First-principles data

WC gives ordered Cs0.4Na0.2Li0.4Br (space group C2/m, #12) (remark: doubtful: it includes the strain energy of another functional's geometry) an energy of mixing from Cs2Li3Br5 and Cs2Na3Br5 in the C2/m structure of -8.659 meV/atom.